Calculated properties

Q: What does r2SCAN+D3(BJ) give for Ga2IBr (space group No. 12)?
A: The ΔEf is -0.66 eV per atom.

Q: What does DFT-LDA give for NbPtGa (space group No. 216) (+2% uniaxial strain along [001])?
A: The calculated E_gap is 0.32 eV.

Task: estimate the HSE06 hybrid DFT result for Au2AgAl (space group No. 12) (on the lattice of Au2AgZn).
Answer: calculated E_gap 0.00 eV

Task: estimate the DFT (PBEsol) result for SrGeO2 (space group No. 59).
Answer: directional harmonic mean hole mass ⟨1/mh*⟩⁻¹ 3.300 mₑ, GH 14.11 GPa, Young's modulus (Voigt–Reuss–Hill average) 37.84 GPa, νH 0.341 and speed of sound (longitudinal, polycrystalline) 3.725 km s⁻¹